Q: What does PBE+D3(BJ) give for ZnS [#186] (12 GPa, wurtzite starting geometry) (remark: doubtful: it includes the strain energy of another functional's geometry)?
A: The enthalpy relative to the R3m phase is 3.03 meV/atom.

Q: What does SevenNet-0 (machine-learned potential) give for SnSiO4 [C2] (+0.8% uniaxial strain along [010])?
A: The average volume per atom is 19.2 Å3/atom.